NiTe₂ (R3̄m, no. 166), reaction: uptake_S | the RPA on a reaction (on r2SCAN's orbitals) | energy released on reaction with solid S (RPA) 0.23 eV per S atom
NaLiSrS₂ (P3m1, no. 156) | AFQMC on cohesion (against r2SCAN+rVV10) | AFQMC correction to the cohesive energy -0.10 eV/atom